Simulation summary

1. tungsten molybdenum carbide WMoC in P-3m1, No. 164, neutral antisite molybdenum on the tungsten sublattice (MoW), cell size N_atoms = 24: HSE06 density of states within about 0.4 eV of the Fermi energy 0.398 states/eV per atom
2. La6GeBi2Te3 in C2/m, No. 12, neutral antisite germanium on the bismuth sublattice (GeBi), cell size N_atoms = 36: optPBE-vdW density of states within about 0.4 eV of the Fermi energy 0.405 states/eV per atom
3. InAlBSb3 in Imm2, No. 44, neutral indium vacancy defect (VIn), cell size N_atoms = 30: LDA density of states within about 0.4 eV of the Fermi energy 0.200 states/eV per atom
4. Nb5Cr intermetallic in Cmmm, No. 65, neutral antisite chromium on the niobium sublattice (CrNb) (site 3 of 3), cell size N_atoms = 24: PBEsol density of states within about 0.4 eV of the Fermi energy 1.239 states/eV per atom
5. silver gallium selenide AgGa2Se4 in P-42m, No. 111, substitutional copper impurity at the silver site (CuAg), substituted fraction x = 1/4: r2SCAN density of states within about 0.4 eV of the Fermi energy 0.433 states/eV per atom
6. InVCGe, 2D slab: PBEsol density of states within about 0.4 eV of the Fermi energy 0.543 states/eV per atom
7. fcc metallic silver: r2SCAN+rVV10 density of states within about 0.4 eV of the Fermi energy 0.257 states/eV per atom
8. La2NiAg in P21/m, neutral La interstitial, 32-atom cell: PBEsol density of states within about 0.4 eV of the Fermi energy 0.911 states/eV per atom
9. Co3In7 intermetallic in Im-3m, No. 229, neutral indium vacancy defect (VIn) (7-fold site), cell size N_atoms = 40: r2SCAN density of states within about 0.4 eV of the Fermi energy 0.501 states/eV per atom, spin polarization near the Fermi level -43.28 %, cell spin magnetic moment 13.7 μB, maximum spin magnetic moment on a single atom 1.713 μB
10. LaPtBi in P63mc: HSE03 density of states within about 0.4 eV of the Fermi energy 0.262 states/eV per atom
11. Ge4Si5C3 in P3m1, Bi substituting for Ge (site 1 of 4), 1 in 12: HSEsol density of states within about 0.4 eV of the Fermi energy 0.074 states/eV per atom
12. Sr8ZnBi5 in I-4, neutral Zn-on-Bi antisite (site 1 of 2), 28-atom cell: HSE03 density of states within about 0.4 eV of the Fermi energy 0.545 states/eV per atom